{"formula": "monoclinic TaSe3(001)/cubic VN(100) interface", "xc": "r2SCAN+rVV10", "interfacial work of separation [J m-2]": 0.82, "shortest interfacial contact distance [Å]": 2.56, "Φ(TaSe3) − Φ(VN) [eV]": 1.94}
{"formula": "tetragonal CdSnP2(100) grown on tetragonal CdSnAs2(100), fit 2", "xc": "hybrid DFT (HSE06)", "remark": "not checked against measurements", "valence band step from CdSnAs2 to CdSnP2 [eV]": -0.41, "conduction band step from CdSnAs2 to CdSnP2 [eV]": 0.60}
{"formula": "Fm-3m CoSi2(110) on Pnma GdAlO3(001)", "xc": "r2SCAN+rVV10", "remark": "this method failed a lab check: work of separation", "interfacial work of separation [J m-2]": 1.81}
{"formula": "Ba3V on amorphous HfO2", "xc": "r2SCAN with HSE06 band edges", "remark": "a learned potential made the glass; doubtful", "p-type Schottky barrier height [eV]": 4.628}
{"formula": "Sn–Ga2AsP(001) interface", "xc": "DFT (r2SCAN)", "interface energy E_int [J m-2]": 0.40}
{"formula": "Ga0.6875Al0.3125P–GaP heterointerface, strained to Ga0.6875Al0.3125P (001)", "xc": "HSE06 + spin-orbit coupling", "conduction band step from Ga0.6875Al0.3125P to GaP [eV]": 0.157, "valence band step from GaP to Ga0.6875Al0.3125P [eV]": -0.194, "theoretical band gap Eg of Ga0.6875Al0.3125P [eV]": 2.232, "theoretical band gap Eg of GaP [eV]": 2.195}
{"formula": "I-42d ZnGeP2(101) on I-42d ZnGeAs2(101), fit 2", "xc": "r2SCAN+rVV10", "interfacial work of separation [J m-2]": 1.88, "shortest interfacial contact distance [Å]": 2.35, "dipole-induced energy shift at the interface [eV]": 0.11}
{"formula": "interstitial Na atom at the Si0.5Ge0.5-on-Si(110) interface", "case": "0.6×10¹⁴ per cm²", "xc": "DFT (r2SCAN)", "remark": "the alloy is an ordered stand-in", "energy of segregation from the silicon interior to the interface [eV]": -0.31, "impurity segregation energy (interface minus bulk Si0.5Ge0.5) [eV]": 0.02}